DFT results

[r2SCAN] silica (SiO2) (P3121, no. 152), α-quartz structure, in shear on (0001) along [-12-10], other stresses relaxed (remark: the indices depend on the axes' setting, which may be turned 180° about c from the usual one; past the peak, where the crystal may have given way; past the first instability in r2SCAN): strain energy at 14.9% shear strain = 41.1 meV/atom
[r2SCAN] aluminum nitride (AlN) (P63mc, no. 186), ordered alloy formed by replacing 1 out of every 8 Al atoms with Fe, wurtzite structure, neutral Al7FeN8 cell of symmetry P3m1, in tension along [0001], other stresses relaxed: stored elastic energy at 15% elongation = 226.7 meV/atom, stored elastic energy at 17.5% elongation = 292.1 meV/atom
[r2SCAN] silicon nitride (Si3N4) (P63/m, no. 176), β-Si3N4-type structure, in biaxial tension in (11-20), equal strains in the plane, free along its normal: strain energy at 12% biaxial strain = 385.6 meV/atom, strain energy at 14% biaxial strain = 504.3 meV/atom, strain energy at 16% biaxial strain = 632.1 meV/atom
[r2SCAN] Si (Fd-3m), ordered alloy with C on 1 of 8 Si sites, neutral Si7C cell of symmetry P-43m, in shear on (111) along [11-2], other stresses relaxed: strain energy at 21% shear strain = 123.1 meV/atom, strain energy at 24.5% shear strain = 156.1 meV/atom, strain energy at 26.5% shear strain = 175.2 meV/atom, strain energy at 28% shear strain = 190.2 meV/atom, strain energy at 31.5% shear strain = 223.1 meV/atom
[r2SCAN] gallium arsenide (GaAs) (F-43m, no. 216), in shear on (111) along [-1-12], other stresses relaxed: strain energy at 1.4% shear strain = 0.6 meV/atom, strain energy at 3.5% shear strain = 3.5 meV/atom, strain energy at 7% shear strain = 14.6 meV/atom, strain energy at 10.5% shear strain = 33.3 meV/atom, strain energy at 14% shear strain = 60.3 meV/atom, strain energy at 17.5% shear strain = 95.4 meV/atom